Task: estimate the r2SCAN+rVV10 result for the etch step (*N)(*O)2Si(OH) + H2O(g) + H2O(g) → (*N)(*O)Si(OH)2 + *OH + H2O(g) (H2O breaking the Si-O back bond, with a second H2O as the proton's relay) on a-Si2N2O (1.7 NH2 nm⁻², 3.4 OH nm⁻², 3.4 NH nm⁻²) (initial d(Si-O) = 1.62, 1.63, 1.63 Å and d(Si-N) = 1.71 Å at the reacting Si, 1.63 Å bond broken, cell area 1.18 nm²) (remark: its edge-sharing tetrahedra may be unusually reactive; one patch of a glass that a learned potential made; one site of one small amorphous model; the surface is metastable, as it has a lower form).
Answer: highest occupied level of the slab (after the step, with any gaseous product gone, relative to vacuum) -5.46 eV, lowest unoccupied level of the slab (after the step, with any gaseous product gone, relative to vacuum) -1.09 eV and change in the cell's outward dipole (after the step, with any gaseous product gone, from the surface before the step) 0.19 e Å

Task: estimate the r2SCAN-D4//ωB97X-D3(BJ) result for gas-phase electron-attachment dissociation of BCl2[N(SiMe3)2] into BCl2 + [N(SiMe3)2]⁻ (hmds: bis(trimethylsilyl)amido) (remark: not checked against measurements).
Answer: thermochemical threshold energy at 0 K 2.77 eV

Task: estimate the LDA result for Sn-substituted perovskite SrZrO3 (2 Sn on Zr sites per 8 formula units) (single SQS realization in space group P21/m, no external stress, a ≤ b ≤ c in the pseudocubic frame) (remark: not checked against measurements).
Answer: lattice constant a 4.038 Å, lattice constant b 4.044 Å, lattice constant c 4.046 Å, volume per formula unit 66.09 Å³, mean bond angle at the anions that join octahedra 155.0 degrees and largest deviation of a cell angle from 90° 0.5 degrees

Q: What does r2SCAN give for the boron–zirconium complex (B_{Al}–Zr_{Al}) in AlN (aluminium nitride) (lowest-energy structure taken separately for each charge) (remark: not checked against measurements)?
A: The relaxation volume (charge -1, Fermi level at the valence band top) is 4.9 Å³, the relaxation volume (charge -1, Fermi level at the conduction band bottom) is -1.9 Å³, the slope of the formation energy with tensile biaxial strain in the (001) plane (charge -1, Fermi level at the valence band top) is -270 meV/%, the slope of the formation energy with tensile strain under uniaxial stress along [100] (charge -1, Fermi level at the valence band top, minimum over orientations) is -141 meV/% and the slope of the formation energy with tensile strain under uniaxial stress along [100] (charge -1, Fermi level at the valence band top, maximum over orientations) is -6 meV/%.

Task: estimate the LAK on r2SCAN geometries result for an In atom (bonded to 6 O at 2.06 to 2.37 Å) in amorphous indium gallium zinc oxide with an atomic ratio of In:Ga:Zn = 2:3:1 (quenched sample no. 3, free of defects) (remark: such values missed their lab check, which had only other elements; a learned potential made the glass; the sign means little, as η is near 1).
Answer: quadrupole coupling C_Q of ¹¹⁵In -207 MHz

Q: What does r2SCAN give for the hafnium–fluorine complex (Hf_{Si}–F_{i}) in quartz (silicon(IV) oxide) (space group P3221) (spin state with total moment 0 μB for defect charge +1 and 1 μB for defect charge 0, metastable form of the defect at charge +1) (remark: the same atoms are lower as another defect; one vibration describes it poorly; one charge would lose its carrier to a band; from an extrapolated curve; such values missed their lab check)?
A: The Huang Rhys factor (charge +1, from the geometry of charge 0) is 24.

Task: estimate the rev-vdW-DF2 result for the reaction MoCl5* → MoCl4* + Cl* on Mo(110) precovered with 14.3 Al per nm² (1.12 nm² cell).
Answer: Mo-Cl distance in the transition state (breaking bond) 3.42 Å, magnitude of the transition state's imaginary frequency (rigid slab) 22 cm-1, net Bader charge on the adsorbate in the transition state -3.36 e and zero-point correction to the forward barrier -0.01 eV

Task: estimate the RPBE//r2SCAN+rVV10 result for the reaction O-H* + WF6 → O-WF5* + HF (first ligand exchange) on GaAs(110), outermost Ga atoms each bonded to one OH, outermost As atoms each bonded to one H (A = 1.35 nm² per surface cell) (remark: r2SCAN+rVV10 missed its lab check on barriers).
Answer: activation barrier (from the adsorbed state) 0.79 eV, transition-state energy (relative to the separated reactants) 1.19 eV, reverse barrier (from the adsorbed products) 1.73 eV and overall barrier (largest rise from any state to a later one, desorption included) 1.19 eV

Task: estimate the r2SCAN on HSE06 geometries result for Ge on Ga's site next to interstitial F in wurtzite GaN (space group P63mc) (charge +1, spin 1/2, about C1 symmetry, nucleus: F with 1 Ga at 1.87 Å, part of the defect, 2.15 Å from the atom with the most spin) (remark: this charge is never the stable one; in a test radical the isotropic part was over 25% off the all-electron value).
Answer: isotropic ¹⁹F hyperfine coupling a 331 MHz and axial ¹⁹F hyperfine coupling b (A∥ = a + 2b) 138 MHz

Q: What does RPBE on r2SCAN geometries give for interstitial Li in Ta2AlC (space group P63/mmc) (remark: not checked against measurements)?
A: The solution energy (against bulk Li) is 1.59 eV.

Task: estimate the harmonic transition-state theory on RPBE//rev-vdW-DF2 result for the reaction Ir(C2H4)2(Cp)* → Ir(C2H4)(Cp)* + C2H4* on Ir(211) precovered with 5.5 H per nm² (1.82 nm² cell) (remark: may be too fast, as any rise to the separated fragments isn't counted).
Answer: log10 of the reaction probability per collision from the gas (300 °C, if the layer doesn't block it) -6.9

Q: What does r2SCAN give for an extra tungsten atom in porous organosilicate glass (SiCOH) with a 2:3 methyl-to-Si ratio (defect charge +2, energetically preferred site of each cell, arithmetic mean over cells) (remark: the glass is a bond-switching model)?
A: The Bader charge of W is 1.99 e and the net spin moment is 1.3 μB.